Calculated properties

When Al1 Cd1 N3 Si1 (space group P2$_1$) is calculated with HSEsol, the volume is 11.1 Å³ per atom.